First-principles data

monolayer In2Se3 with the α-In2Se3-type structure, in a form with sixfold metals and the middle anion centred (AbCaB), on the polar form's lattice | HSE06 on r2SCAN+rVV10 geometries (remark: not checked against measurements) | energy relative to the polar phase: 198.87 meV per 5-atom cell
α-In2Se3-type In2S3 monolayer, at +4% biaxial strain, in a form with sixfold metals and the middle anion moved along a lattice vector, on the polar form's lattice | PBEsol (remark: not checked against measurements) | energy relative to the polar phase: 81.47 meV per 5-atom cell
α-In2Se3-type Ga2S3 monolayer, at -2% biaxial strain, in a form with sixfold metals and the middle anion moved along a lattice vector, on the polar form's lattice | PBEsol (remark: not checked against measurements) | energy relative to the polar phase: 99.86 meV per 5-atom cell
an α-In2Se3-type monolayer of Ga2Se3, in a form with sixfold metals and the middle anion moved along a lattice vector, on its own relaxed lattice | LDA (remark: not checked against measurements; the gap closes away from the polar form, so it's sensitive to the k-mesh) | energy relative to the polar phase: 105.20 meV per 5-atom cell